DFT results

compound  system  functional  remark  result
bare tetragonal SrTiO3(001), SrO-ended  ordered monolayer of the sulfonic acid C12H26O3S (R-SO3H → RSO3* + H*, R = dodecyl, H* on a surface anion), 4.95 molecules per nm², 3 per cell  r2SCAN+rVV10 on rev-vdW-DF2 geometries  this kind of calculation missed its lab check; such changes were mostly too negative  coating-induced work function change Δφ from the vacuum level shift under flat-band conditions 2.21 eV
bare Al(111)  ordered monolayer of the thiol C10H5F17S (R-SH → RS* + ½ H2, R = 1H,1H,2H,2H-perfluorodecyl), 2.9 molecules per nm², 1 per cell  BEEF-vdW on rev-vdW-DF2 geometries  this kind of calculation missed its lab check; such changes were mostly too negative; a thicker slab binds a little more weakly  Φ_coated − Φ_uncoated 0.31 eV